Calculated properties

| Crystal | Symmetry | System | Functional | Remark | Relaxation energy (charge +4, from the geometry of charge +3) [eV] | Huang Rhys factor (charge +4, from the geometry of charge +3) | Effective phonon energy (charge +4, along the +4/+3 configuration coordinate) [meV] | Relaxation energy (charge +3, from the geometry of charge +4) [eV] | Huang Rhys factor (charge +3, from the geometry of charge +4) | Effective phonon energy (charge +3, along the +4/+3 configuration coordinate) [meV] |
|---|---|---|---|---|---|---|---|---|---|---|
| monoclinic HfO2 | P21/c | interstitial Ta, net spin 1 μB at charge +4 and 0 μB at charge +3 | HISS | the spin is unsure; an unsure charge correction; such values missed their lab check | 0.84 | 18 | 38 | 0.82 | 18 | 37 |